Computed values

[PBE+D3(BJ)] BiVS4 (P-6m2): density of states within about 0.2 eV of the Fermi level = 0.674 states/eV per atom, spin polarisation near the Fermi level = -21.05 %, largest spin moment on one atom = 0.826 μB
[GGA-PBEsol] ordered W0.5Mo0.5N (P3m1), -1.5% biaxial strain in the (10-10) plane: density of states within about 0.2 eV of the Fermi level = 0.331 states/eV per atom, energy relative to the unstrained cell = 11.38 meV/atom, mean in-plane stress, positive in tension = -12.37 GPa
[GGA-PBE] FeB-type titanium monosilicide: density of states within about 0.2 eV of the Fermi level = 0.312 states/eV per atom
[AM05] LaInSb (I41md): density of states within about 0.2 eV of the Fermi level = 0.435 states/eV per atom